DFT results

At the r²SCAN level, BaCe2MnS5 (space group I4/mcm, #140) (remark: without LO-TO splitting) shows an ω_max(Γ) of 378 cm⁻¹.

At the r2SCAN+rVV10 level, BiSb2Te3 (space group P-3m1, #164) shows an avg. on-site spring constant k of Bi of 71 N/m, an avg. on-site spring constant k of Sb of 77 N/m and an avg. on-site spring constant k of Te of 66 N/m.

According to HSE06+SOC, hole transport in Y(SeO3)F (space group P21/m, #11) has a thermopower at 900 K for a doping level of 1e+18 cm⁻³ of 787 uV/K, a thermopower at 900 K for a doping level of 1e+19 cm⁻³ of 589 uV/K, a thermopower at 900 K for a doping level of 1e+20 cm⁻³ of 390 uV/K and a thermopower at 900 K for a doping level of 1e+21 cm⁻³ of 194 uV/K.

According to HSE06+SOC, conduction electrons in Pb2CdUO6 (space group P21/c, #14) (remark: The electrons are so heavy that they may hop rather than move in bands, which the calculation assumes) has a thermopower at 900 K for a doping level of 1e+18 cm⁻³ of -818 uV/K, a thermopower at 900 K for a doping level of 1e+19 cm⁻³ of -619 uV/K, a thermopower at 900 K for a doping level of 1e+20 cm⁻³ of -421 uV/K and a thermopower at 900 K for a doping level of 1e+21 cm⁻³ of -218 uV/K.

According to r2SCAN+rVV10, PtSnF6 (space group C2/m, #12) (T/K = 300) has a median group velocity vg of the heat carriers in the most thermally resistive direction of 1.1 km s⁻¹ and a κ-weighted median phonon lifetime for transport along the least conductive direction of 5.6 ps.

According to r²SCAN, MgAu2F8 (space group P21/c, #14) (T/K = 300) has a third- to second-order force ratio F3/F2 in percent at classical thermal displacements of 18, a 100 × τ_4ph⁻¹/τ_total⁻¹ for heat-carrying modes of 16 and a percentage contribution of tunneling to thermal conductivity of 17.

According to r²SCAN, Fe2CuGe2 (space group Pmma, #51) has a vib. free energy (50 K) of 34 meV/atom, a vib. free energy (100 K) of 30 meV/atom, a vib. free energy (200 K) of 14 meV/atom, a vib. free energy (298 K) of -14 meV/atom, a vib. free energy (600 K) of -141 meV/atom and a vib. free energy (1000 K) of -368 meV/atom.

At the r2SCAN+U level, vanadium dioxide (VO2) (space group I4/m, #87) (T/K = 600) shows a third- to second-order force ratio F3/F2 in percent at classical thermal displacements of 21, a 100 × τ_4ph⁻¹/τ_total⁻¹ for heat-carrying modes of 11 and a percentage contribution of tunneling to thermal conductivity of 12.